Compound  Symmetry  System  Theory  Result
Co4Al3Fe  Im-3m  -  DFT-r2SCAN  near-Fermi-level density of states (DOS, window half-width ≈ 0.4 eV) 0.369 states/eV per atom; spin polarization P close to the Fermi level 42.78 %; maximum local spin moment 2.853 μB
NbSSe  -  P_Se in a sheet, 25% P  DFT-PBEsol  near-Fermi-level density of states (DOS, window half-width ≈ 0.4 eV) 0.751 states/eV per atom
IrCoNiAl3  P4mm  -  DFT-PBE  near-Fermi-level density of states (DOS, window half-width ≈ 0.4 eV) 0.384 states/eV per atom; spin polarization P close to the Fermi level 11.95 %; maximum local spin moment 0.516 μB
CrPd3Co2O6  C2/m  -  DFT-r2SCAN  near-Fermi-level density of states (DOS, window half-width ≈ 0.4 eV) 0.171 states/eV per atom; spin polarization P close to the Fermi level -1.00 %; maximum local spin moment 2.765 μB
Pt5NiGe3Si  Amm2  Sb_Ge (7-fold site), 1 in 9  DFT-PBE  near-Fermi-level density of states (DOS, window half-width ≈ 0.4 eV) 0.393 states/eV per atom
rock-salt TiN  Fm-3m  O substituting for N, 25% O  DFT-PBEsol  near-Fermi-level density of states (DOS, window half-width ≈ 0.4 eV) 0.461 states/eV per atom
Zr2Ti3MoN6  Cm  -  DFT-PBE  near-Fermi-level density of states (DOS, window half-width ≈ 0.4 eV) 0.412 states/eV per atom
HfZr2CN2  P-3m1  B_C, 1 in 4  AM05  near-Fermi-level density of states (DOS, window half-width ≈ 0.4 eV) 0.273 states/eV per atom
TiW3C2N2  P3m1  P_C (next to 6 W), 1 in 8  DFT-PBEsol  near-Fermi-level density of states (DOS, window half-width ≈ 0.4 eV) 0.358 states/eV per atom
fluorite-type NbH2  Fm-3m  -  DFT-r2SCAN  near-Fermi-level density of states (DOS, window half-width ≈ 0.4 eV) 0.342 states/eV per atom
TaAsBr  -  Ge_As in a sheet, 25% Ge  DFT-PBE  near-Fermi-level density of states (DOS, window half-width ≈ 0.4 eV) 0.579 states/eV per atom
HfTi3Si2Ge2  Fmmm  -  DFT-PBE  near-Fermi-level density of states (DOS, window half-width ≈ 0.4 eV) 0.633 states/eV per atom; enthalpy of mixing ΔH_mix from the Pmmm end members Ti2SiGe and Hf2SiGe 16.97 meV/atom
Co4Cu3Ag  P-6m2  -  DFT (LDA)  near-Fermi-level density of states (DOS, window half-width ≈ 0.4 eV) 1.113 states/eV per atom; spin polarization P close to the Fermi level -63.12 %; maximum local spin moment 1.484 μB; enthalpy of mixing ΔH_mix from the P-6m2 end members CoAg and CoCu 24.11 meV/atom
fcc In  -  -  DFT-PBE  near-Fermi-level density of states (DOS, window half-width ≈ 0.4 eV) 0.484 states/eV per atom
rutile-type OsO2  -  vanadium substitutional on osmium, 1 in 8  revPBE  near-Fermi-level density of states (DOS, window half-width ≈ 0.4 eV) 0.714 states/eV per atom
MoCoSi  Pnma  -  DFT-PBE  near-Fermi-level density of states (DOS, window half-width ≈ 0.4 eV) 0.829 states/eV per atom